Ir5Pt3Ni2 (space group Cm, #8), Cm-type order, 48% pairs of dissimilar atoms; PET-OMat-S (machine-learned potential); energy measured from that of the Cm ordering with an unlike-pair fraction of 52%: -16.47 meV/atom